Relaxed structures from a DFT study of the reaction O-H* + (O)2SiHCl* → (O)3SiH* + HCl (later ligand exchange; following O-H* + SiHCl3 → O-SiHCl2* + HCl and then O-H* + O-SiHCl2* → (O)2SiHCl* + HCl; the grafted Si is bonded to two O of the surface) on hydroxylated α-Al2O3(0001), with 15.3 bridging OH per nm²

They can include metastable forms and reference structures, such as a clean host or a free molecule. Learned potentials proposed many of the starting structures, and made any amorphous part.

A slab (Al49H19O84Si), relaxed in r2SCAN+rVV10 with the first 35 atoms held:
153
Lattice="12.5758 0 0 -6.2879 10.891 0 0 0 22.5" pbc="T T F"
Al 0.001 0 6
Al 8.085 1.556 6
Al 3.594 3.112 6
Al -0.897 4.668 6
Al 7.187 6.224 6
Al 2.696 7.78 6
Al -1.796 9.335 6
O 11.002 0.59 6.137
O 1.299 1.069 6.137
O 3.871 1.453 6.137
O 6.511 2.146 6.137
O 9.383 2.625 6.137
O -0.621 3.009 6.137
O 2.019 3.702 6.137
O 4.892 4.181 6.137
O 7.464 4.565 6.137
O -2.472 5.258 6.137
O 0.401 5.737 6.137
O 2.972 6.121 6.137
O 5.612 6.814 6.137
O -4.091 7.293 6.137
O -1.519 7.677 6.137
O 1.121 8.369 6.137
O 3.994 8.848 6.137
O 6.565 9.233 6.137
O -3.37 9.925 6.137
O -0.498 10.404 6.137
O 2.074 10.788 6.137
Al 5.39 1.038 7.002
Al 0.899 2.594 7.002
Al 8.984 4.149 7.002
Al 4.492 5.705 7.002
Al 0.001 7.261 7.002
Al -4.49 8.817 7.002
Al 3.594 10.373 7.002
Al 2.694 0.517 7.281
Al 10.777 2.072 7.282
Al 6.292 3.629 7.28
Al 1.797 5.188 7.274
Al -2.695 6.744 7.28
Al 5.391 8.299 7.281
Al 0.9 9.857 7.281
O 4.275 0.071 8.283
O 6.788 0.561 8.28
O 9.597 0.934 8.28
O -0.218 1.619 8.285
O 2.295 2.112 8.278
O 5.11 2.491 8.282
O 7.869 3.176 8.283
O 10.381 3.664 8.28
O 0.61 4.045 8.284
O 3.377 4.725 8.281
O 5.894 5.223 8.28
O 8.703 5.597 8.278
O -1.118 6.292 8.275
O 1.403 6.784 8.281
O 4.213 7.156 8.271
O 6.973 7.844 8.276
O -3.091 8.342 8.273
O -0.284 8.717 8.279
O 2.475 9.404 8.28
O 4.99 9.894 8.278
O -4.777 10.268 8.278
Al 8.087 1.553 9.158
Al 3.602 3.096 9.152
Al -0.918 4.665 9.155
Al 7.199 6.226 9.15
Al 2.708 7.798 9.16
Al -1.803 9.342 9.152
Al 6.285 10.878 9.162
Al 5.391 1.038 9.623
Al 0.875 2.565 9.601
Al 8.977 4.145 9.622
Al 4.527 5.706 9.594
Al -0.014 7.292 9.592
Al -4.497 8.82 9.614
Al 3.592 10.373 9.625
O 2.193 3.578 10.447
O 0.189 5.638 10.427
O 2.995 6.341 10.415
O 8.357 0.121 10.467
O 11.186 0.482 10.474
O 1.111 0.957 10.467
O 3.867 1.686 10.471
O 6.688 2.041 10.478
O 9.197 2.52 10.475
O -0.605 3.238 10.491
O 4.678 4.089 10.492
O 7.458 4.788 10.466
O -2.281 5.136 10.471
O 5.809 6.704 10.456
O 8.312 7.184 10.452
O -1.523 7.905 10.454
O 1.31 8.23 10.481
O 3.797 8.739 10.466
O 6.558 9.454 10.461
O -3.183 9.816 10.463
O -0.678 10.296 10.47
Al 1.794 5.212 11.065
Al 2.694 0.515 11.388
Al 10.782 2.074 11.41
Al 6.279 3.642 11.408
Al -2.686 6.739 11.379
Al 5.381 8.291 11.409
Al 0.916 9.838 11.393
Al 12.546 0.003 11.742
Al 8.057 1.58 11.734
Al 7.186 6.257 11.715
Al -1.811 9.357 11.724
Al 3.556 3.152 11.758
Al -0.895 4.683 11.771
Al 2.683 7.749 11.786
O 6.938 0.433 12.612
O 9.597 1.109 12.577
O -0.424 1.53 12.641
O 2.427 1.987 12.601
O 5.097 2.68 12.591
O 7.645 3.105 12.634
O -2.03 3.556 12.631
O 6.024 5.154 12.592
O 8.717 5.762 12.561
O -1.32 6.235 12.601
O 1.597 6.554 12.627
H -0.589 6.875 12.626
O 4.241 7.355 12.591
O 6.791 7.775 12.603
O -2.944 8.228 12.597
H 7.534 8.399 12.624
O -0.27 8.857 12.564
O 2.264 9.29 12.632
O 5.111 9.771 12.59
O -4.764 10.425 12.559
O -2.216 10.877 12.627
H 4.826 0.599 12.655
H 0.337 2.131 12.695
H 8.394 3.725 12.668
O 0.59 4.3 12.748
O 3.083 4.605 12.723
H 4.477 6.422 12.704
H 3.042 9.873 12.676
H 7.322 0.156 13.447
H 2.797 1.698 13.438
H -2.574 7.948 13.437
H 5.355 9.41 13.446
H 9.769 1.346 13.487
H 5.274 2.934 13.496
H -1.627 3.285 13.46
H 6.336 4.923 13.469
Si 1.754 5.165 13.469
H 8.881 6.017 13.468
H -0.084 9.085 13.475
H -4.595 10.619 13.48
H 1.765 5.231 14.94

A slab (Al49H19O84Si), relaxed in r2SCAN+rVV10 with the first 35 atoms held:
153
Lattice="12.5758 0 0 -6.2879 10.891 0 0 0 22.5" pbc="T T F"
Al 0.001 0 6
Al 8.085 1.556 6
Al 3.594 3.112 6
Al -0.897 4.668 6
Al 7.187 6.224 6
Al 2.696 7.78 6
Al -1.796 9.335 6
O 11.002 0.59 6.137
O 1.299 1.069 6.137
O 3.871 1.453 6.137
O 6.511 2.146 6.137
O 9.383 2.625 6.137
O -0.621 3.009 6.137
O 2.019 3.702 6.137
O 4.892 4.181 6.137
O 7.464 4.565 6.137
O -2.472 5.258 6.137
O 0.401 5.737 6.137
O 2.972 6.121 6.137
O 5.612 6.814 6.137
O -4.091 7.293 6.137
O -1.519 7.677 6.137
O 1.121 8.369 6.137
O 3.994 8.848 6.137
O 6.565 9.233 6.137
O -3.37 9.925 6.137
O -0.498 10.404 6.137
O 2.074 10.788 6.137
Al 5.39 1.038 7.002
Al 0.899 2.594 7.002
Al 8.984 4.149 7.002
Al 4.492 5.705 7.002
Al 0.001 7.261 7.002
Al -4.49 8.817 7.002
Al 3.594 10.373 7.002
Al 2.696 0.517 7.281
Al 10.779 2.071 7.28
Al 6.289 3.631 7.282
Al 1.8 5.188 7.277
Al -2.697 6.747 7.28
Al 5.391 8.297 7.284
Al 0.898 9.855 7.282
O 4.273 0.069 8.276
O 6.789 0.562 8.273
O 9.599 0.934 8.279
O -0.219 1.619 8.284
O 2.294 2.115 8.279
O 5.106 2.491 8.277
O 7.872 3.178 8.281
O 10.384 3.674 8.285
O 0.614 4.038 8.272
O 3.374 4.732 8.284
O 5.894 5.225 8.28
O 8.703 5.599 8.286
O -1.117 6.29 8.272
O 1.4 6.782 8.277
O 4.208 7.152 8.283
O 6.972 7.843 8.282
O -3.09 8.339 8.28
O -0.284 8.711 8.277
O 2.479 9.4 8.281
O 4.991 9.892 8.277
O -4.776 10.268 8.278
Al 3.597 3.109 9.149
Al -0.887 4.675 9.117
Al 8.084 1.553 9.152
Al 7.188 6.225 9.164
Al 2.698 7.78 9.162
Al -1.794 9.34 9.159
Al 6.288 10.879 9.154
Al 5.383 1.043 9.611
Al 0.893 2.577 9.604
Al 8.979 4.152 9.611
Al 4.498 5.707 9.616
Al 0.002 7.268 9.603
Al -4.49 8.819 9.619
Al 3.587 10.36 9.614
O 0.217 5.613 10.43
O -0.69 10.308 10.449
O 8.356 0.12 10.456
O 11.181 0.468 10.468
O 1.103 0.958 10.466
O 3.861 1.688 10.46
O 6.692 2.036 10.467
O 9.194 2.522 10.474
O -0.631 3.218 10.472
O 2.182 3.583 10.466
O 4.706 4.075 10.464
O 7.476 4.778 10.477
O -2.284 5.165 10.486
O 2.961 6.344 10.47
O 5.809 6.687 10.473
O 8.308 7.19 10.472
O -1.508 7.892 10.465
O 1.301 8.257 10.466
O 3.809 8.73 10.465
O 6.561 9.453 10.464
O -3.183 9.818 10.467
Al 1.819 5.167 11.344
Al 2.691 0.526 11.391
Al 10.763 2.045 11.379
Al 6.293 3.629 11.398
Al -2.675 6.79 11.402
Al 5.395 8.277 11.396
Al 0.895 9.854 11.398
Al -0.941 4.639 11.645
Al 12.549 0.011 11.73
Al 8.04 1.533 11.728
Al 3.574 3.138 11.724
Al 7.216 6.23 11.749
Al -1.801 9.396 11.742
Al 2.66 7.788 11.751
O 4.052 0.024 12.617
O 6.902 0.431 12.582
O 9.603 1.099 12.554
O -0.441 1.556 12.623
O 2.401 2.032 12.581
O 5.106 2.668 12.575
O 10.477 3.587 12.615
O 3.147 4.663 12.585
O 6.088 5.102 12.621
O 8.781 5.897 12.632
O 1.496 6.709 12.643
O 4.209 7.3 12.559
O 6.771 7.758 12.618
H -0.133 8.035 12.565
O -2.906 8.242 12.586
O -0.271 8.984 12.604
O 2.287 9.327 12.605
O 5.138 9.77 12.61
H 3.052 9.923 12.623
O -4.771 10.445 12.569
H 4.805 0.637 12.663
H 0.343 2.129 12.674
O 7.648 3.043 12.653
H 8.484 3.522 12.669
O 0.545 4.427 12.707
H 3.861 5.318 12.651
O -1.158 6.2 12.701
H 7.519 8.376 12.656
H 9.189 5.066 12.893
H 7.133 0.066 13.438
H -1.68 3.302 13.434
Si 0.308 5.911 13.385
H 5.505 9.48 13.449
H 9.782 1.244 13.482
H 2.712 1.794 13.457
H 5.264 2.919 13.485
H 6.452 4.844 13.471
H 4.35 7.484 13.487
H -2.669 7.941 13.465
H -4.575 10.648 13.483
H 0.305 6.021 14.851

A slab (Al49H19O84Si), relaxed in r2SCAN+rVV10 with the first 35 atoms held:
153
Lattice="12.5758 0 0 -6.2879 10.891 0 0 0 22.5" pbc="T T F"
Al 0.001 0 6
Al 8.085 1.556 6
Al 3.594 3.112 6
Al -0.897 4.668 6
Al 7.187 6.224 6
Al 2.696 7.78 6
Al -1.796 9.335 6
O 11.002 0.59 6.137
O 1.299 1.069 6.137
O 3.871 1.453 6.137
O 6.511 2.146 6.137
O 9.383 2.625 6.137
O -0.621 3.009 6.137
O 2.019 3.702 6.137
O 4.892 4.181 6.137
O 7.464 4.565 6.137
O -2.472 5.258 6.137
O 0.401 5.737 6.137
O 2.972 6.121 6.137
O 5.612 6.814 6.137
O -4.091 7.293 6.137
O -1.519 7.677 6.137
O 1.121 8.369 6.137
O 3.994 8.848 6.137
O 6.565 9.233 6.137
O -3.37 9.925 6.137
O -0.498 10.404 6.137
O 2.074 10.788 6.137
Al 5.39 1.038 7.002
Al 0.899 2.594 7.002
Al 8.984 4.149 7.002
Al 4.492 5.705 7.002
Al 0.001 7.261 7.002
Al -4.49 8.817 7.002
Al 3.594 10.373 7.002
Al 2.695 0.517 7.281
Al 10.776 2.074 7.281
Al 6.292 3.629 7.282
Al 1.797 5.187 7.273
Al -2.696 6.743 7.281
Al 5.392 8.298 7.281
Al 0.899 9.858 7.281
O 4.276 0.07 8.283
O 6.789 0.56 8.28
O 9.597 0.932 8.28
O -0.218 1.619 8.284
O 2.296 2.112 8.276
O 5.109 2.49 8.28
O 7.868 3.176 8.281
O 10.381 3.665 8.279
O 0.61 4.046 8.284
O 3.374 4.728 8.282
O 5.892 5.224 8.28
O 8.702 5.598 8.28
O -1.117 6.292 8.276
O 1.403 6.785 8.283
O 4.21 7.157 8.271
O 6.974 7.844 8.276
O -3.09 8.341 8.275
O -0.283 8.715 8.281
O 2.475 9.404 8.281
O 4.99 9.893 8.279
O -4.775 10.268 8.276
Al 8.085 1.556 9.159
Al 3.604 3.097 9.15
Al -0.92 4.665 9.155
Al 7.198 6.225 9.162
Al 2.707 7.797 9.154
Al -1.802 9.341 9.155
Al 6.288 10.879 9.154
Al 5.394 1.037 9.624
Al 0.875 2.567 9.597
Al 8.974 4.147 9.626
Al 4.527 5.703 9.594
Al -0.017 7.291 9.595
Al -4.492 8.813 9.613
Al 3.591 10.377 9.623
O 2.193 3.571 10.443
O 0.196 5.642 10.431
O 2.997 6.348 10.429
O 5.801 6.716 10.447
O 8.36 0.118 10.469
O 11.187 0.483 10.473
O 1.113 0.958 10.463
O 3.869 1.681 10.473
O 6.688 2.038 10.475
O 9.202 2.518 10.469
O -0.603 3.24 10.488
O 4.67 4.084 10.483
O 7.454 4.786 10.466
O -2.28 5.137 10.472
O 8.301 7.184 10.462
O -1.526 7.903 10.459
O 1.31 8.232 10.485
O 3.801 8.739 10.47
O 6.563 9.458 10.456
O -3.184 9.814 10.464
O -0.679 10.293 10.47
Al 1.798 5.199 11.069
Al 2.697 0.509 11.387
Al 10.782 2.08 11.409
Al 6.274 3.64 11.429
Al -2.7 6.735 11.391
Al 5.397 8.302 11.379
Al 0.912 9.844 11.399
Al 12.553 0.019 11.727
Al 8.06 1.584 11.73
Al 7.159 6.228 11.743
Al -1.813 9.352 11.727
Al 3.56 3.135 11.752
Al -0.892 4.69 11.768
Al 2.671 7.754 11.772
O 6.938 0.433 12.604
O 9.602 1.107 12.576
O -0.417 1.536 12.636
O 2.424 1.98 12.602
O 5.087 2.683 12.613
O 7.646 3.095 12.619
O -2.019 3.558 12.633
O 6.029 5.113 12.606
O 8.708 5.756 12.555
O -1.322 6.235 12.607
H -0.597 6.881 12.635
O 4.25 7.308 12.554
O 6.768 7.771 12.612
O -2.953 8.227 12.599
H 7.529 8.375 12.634
O -0.27 8.857 12.569
O 2.271 9.289 12.642
O 5.136 9.777 12.604
O -4.769 10.424 12.559
O -2.218 10.873 12.628
H 4.818 0.602 12.671
H 0.345 2.135 12.689
H 8.363 3.744 12.691
O 0.611 4.314 12.725
O 3.094 4.6 12.708
H 5.134 5.481 12.65
O 1.614 6.572 12.662
H 3.033 9.893 12.673
H 2.817 1.7 13.433
H -2.603 7.942 13.445
H 5.524 9.487 13.433
H 7.296 0.183 13.458
H 9.758 1.37 13.483
H 5.294 3.09 13.458
H -1.616 3.286 13.462
Si 1.775 5.165 13.467
H 8.839 5.933 13.485
H 4.392 7.54 13.472
H -0.094 9.093 13.479
H -4.593 10.652 13.471
H 1.789 5.199 14.939

A slab (Al49H19O84Si), relaxed in r2SCAN+rVV10 with the first 35 atoms held:
153
Lattice="12.5758 0 0 -6.2879 10.891 0 0 0 22.5" pbc="T T F"
Al 0.001 0 6
Al 8.085 1.556 6
Al 3.594 3.112 6
Al -0.897 4.668 6
Al 7.187 6.224 6
Al 2.696 7.78 6
Al -1.796 9.335 6
O 11.002 0.59 6.137
O 1.299 1.069 6.137
O 3.871 1.453 6.137
O 6.511 2.146 6.137
O 9.383 2.625 6.137
O -0.621 3.009 6.137
O 2.019 3.702 6.137
O 4.892 4.181 6.137
O 7.464 4.565 6.137
O -2.472 5.258 6.137
O 0.401 5.737 6.137
O 2.972 6.121 6.137
O 5.612 6.814 6.137
O -4.091 7.293 6.137
O -1.519 7.677 6.137
O 1.121 8.369 6.137
O 3.994 8.848 6.137
O 6.565 9.233 6.137
O -3.37 9.925 6.137
O -0.498 10.404 6.137
O 2.074 10.788 6.137
Al 5.39 1.038 7.002
Al 0.899 2.594 7.002
Al 8.984 4.149 7.002
Al 4.492 5.705 7.002
Al 0.001 7.261 7.002
Al -4.49 8.817 7.002
Al 3.594 10.373 7.002
Al 2.696 0.518 7.282
Al 10.78 2.073 7.281
Al 6.289 3.631 7.281
Al 1.799 5.188 7.279
Al -2.695 6.745 7.279
Al 5.39 8.297 7.282
Al 0.898 9.854 7.281
O 4.274 0.067 8.283
O 6.788 0.561 8.278
O 9.6 0.934 8.278
O -0.216 1.618 8.283
O 2.296 2.115 8.281
O 5.105 2.489 8.278
O 7.871 3.177 8.281
O 10.386 3.672 8.281
O 0.615 4.039 8.272
O 3.373 4.732 8.283
O 5.89 5.226 8.277
O 8.7 5.599 8.28
O -1.118 6.293 8.273
O 1.399 6.785 8.276
O 4.207 7.155 8.281
O 6.973 7.843 8.281
O -3.09 8.338 8.28
O -0.286 8.714 8.278
O 2.48 9.403 8.278
O 4.993 9.892 8.278
O -4.774 10.266 8.279
Al -0.887 4.676 9.125
Al 8.086 1.553 9.151
Al 3.595 3.111 9.152
Al 7.187 6.221 9.153
Al 2.694 7.782 9.157
Al -1.794 9.336 9.154
Al 6.29 10.88 9.153
Al 5.385 1.042 9.614
Al 0.895 2.579 9.608
Al 8.977 4.149 9.609
Al 4.487 5.71 9.614
Al 0.002 7.267 9.614
Al -4.49 8.813 9.616
Al 3.588 10.367 9.612
O 0.209 5.615 10.431
O 8.36 0.128 10.46
O 11.186 0.467 10.47
O 1.111 0.953 10.465
O 3.862 1.682 10.466
O 6.692 2.039 10.468
O 9.201 2.521 10.467
O -0.621 3.213 10.472
O 2.177 3.587 10.479
O 4.7 4.075 10.46
O 7.465 4.788 10.464
O -2.291 5.151 10.469
O 2.96 6.348 10.463
O 5.801 6.698 10.467
O 8.311 7.188 10.474
O -1.51 7.901 10.473
O 1.301 8.277 10.455
O 3.804 8.74 10.466
O 6.563 9.447 10.466
O -3.183 9.81 10.473
O -0.684 10.306 10.468
Al 2.695 0.518 11.392
Al 10.776 2.041 11.393
Al 6.285 3.634 11.392
Al 1.807 5.182 11.373
Al -2.67 6.753 11.402
Al 5.383 8.285 11.397
Al 0.902 9.862 11.391
Al 12.558 0.001 11.726
Al 8.062 1.583 11.721
Al 3.566 3.139 11.725
Al -0.968 4.621 11.661
Al 7.178 6.243 11.723
Al 2.655 7.804 11.739
Al -1.807 9.361 11.729
O 6.942 0.457 12.616
O 9.6 1.086 12.57
O -0.415 1.527 12.632
O 2.404 2.02 12.587
O 5.103 2.661 12.572
O 7.661 3.1 12.628
O 10.524 3.519 12.61
O 3.145 4.656 12.595
O 6.049 5.114 12.607
O 8.728 5.773 12.572
O -1.254 6.206 12.641
O 1.516 6.722 12.596
O 4.201 7.313 12.554
O 6.764 7.758 12.632
O -2.913 8.213 12.627
O -0.274 8.919 12.61
O 2.275 9.338 12.62
O 5.137 9.769 12.607
H 3.033 9.947 12.638
O -4.763 10.424 12.567
O -2.228 10.887 12.628
H 4.803 0.622 12.659
H 0.367 2.102 12.678
H 8.412 3.716 12.657
O 0.509 4.521 12.746
H 3.859 5.309 12.662
H 7.506 8.385 12.655
Si 0.235 6.068 13.305
H 7.362 0.175 13.432
H -1.598 3.265 13.419
H 6.425 4.832 13.443
H -2.48 7.941 13.44
H 9.763 1.367 13.47
H 2.715 1.793 13.466
H 5.265 2.916 13.479
H 8.865 6.04 13.481
H 4.336 7.493 13.483
H -0.157 9.313 13.475
H 5.494 9.486 13.451
H -4.58 10.648 13.479
H 0.191 6.296 14.761
